Compound; Symmetry; Functional; Remark; Energy of mixing from Au3Cu and Hg3Cu in the Pm-3m structure [meV/atom]
CuAuHg2; P4/mmm, No. 123; WC; doubtful: it includes the strain energy of another functional's geometry; -9.202